First-principles data

surface reaction H₂O₂(ads) → 2 OH(ads) on Rh(111) with CH₃C preadsorbed at a coverage of 6.0 nm⁻², in-plane cell area 1.01 nm² by optB88-vdW//rev-vdW-DF2 (remark: the same calculation in rev-vdW-DF2 missed its lab check on clean surfaces' barriers) → barrier height from the adsorbed reactant to the transition state 0.10 eV, reverse barrier height, E_b,rev, from products at infinite separation on the surface 2.53 eV